Calculated properties

PBE gives Sn replacing Al (site 4 of 5) in ordered Ta0.5Nb0.5Al5 (P312) (10% Sn) (remark: doubtful) a density of states within about 0.4 eV of the Fermi level of 0.325 states/eV per atom.
HSE06 gives potassium hexafluorotitanate(IV) (P-3m1) a calculated widest gap near the Fermi level of 7.168 eV and a calculated gap between filled and empty levels of 7.168 eV.
Experimentally, AgBr (Fm-3m) has an ionisation energy of 6 eV (photoemission threshold). PBEsol predicts that the (11-20) wurtzite silver(I) bromide surface (P63mc) (13.1 Å film) has an ionization potential of 6.1 eV.
PBE gives the (100) Si3CSn2 surface (Imm2) (11.2 Å film) an ionization potential of 4.6 eV.
PBEsol predicts that the (10-10) Mg2PtSi surface (P63/mmc) (11.1 Å film) has a density of states within about 0.2 eV of the Fermi level of 0.333 states/eV per atom.
LDA predicts that Ge replacing Ga (site 1 of 5) in Ga5AlP5As (Pm) (1 in 10) (remark: doubtful) has a substitution energy of 1.4 eV.
PBEsol gives the (001) HgSb4 surface (P21/c) (9.5 Å film) a calculated band gap of 0.0 eV.
LDA predicts that Ag3CuAu2In2 (Pmm2) (remark: doubtful: it includes the strain energy of another functional's geometry) has an energy of mixing from Ag3Cu3In2 and Ag3Au3In2 in the Pmm2 structure of -15.68 meV/atom.